formula  space group  method  V/N [Å³/atom]
Sc2SbAsO6  #6  DFT-HSE06  15